[LDA] IrSi2 (iridium silicide) in C2/m: theoretical bandgap energy = 0.00 eV
[HSE06] ordered CdGe0.5Si0.5N2 in I-42m, -1.5% (001) biaxial strain: theoretical bandgap energy = 1.71 eV